DFT results

triclinic Nb$_{2}$Cu$_{3}$O$_{8}$ (space group P$\bar{1}$), Ga$_{Nb}$ defect, site fraction 1/4; r2SCAN meta-GGA (remark: not the ground state; doubtful: two programs disagree under PBEsol); total spin magnetic moment of the cell: 4 μ_B
ilmenite nickel titanate (space group R$\bar{3}$), Sc$_{Ni}$ defect, 12.5% Sc substitution; r²SCANh (remark: not the ground state); total spin magnetic moment of the cell: 13 μ_B; largest single-site spin moment (m$_{max}$): 1.707 μ_B